Computed values

MACE-MPA-0 (machine-learned potential) run on BaLa2Cl8 (100) [#12], 4.2 Å film finished: E_surf = 0.20 J/m²
r²SCAN+D3(BJ)-ATM run on tetragonal SrTiO3 [I4/mcm], (100) surface, 11.1 Å film finished: E_surf = 1.36 J/m²